First-principles data

With DD-PBE0 on HSE06 geometries, we obtain for As on Zn's site in wurtzite ZnO (P63mc) (charge +2, spin 1/2, about C3v symmetry, nucleus: Zn with 4 O at 1.96 to 1.99 Å, 5.63 Å from the atom with the most spin, mean of 3 alike) (remark: this charge is never the stable one; the isotropic part lacks core polarization) an isotropic hyperfine coupling constant of ⁶⁷Zn of 0.79 MHz and a ⁶⁷Zn dipolar hyperfine coupling T (A∥ = a_iso + 2T) of 0.07 MHz.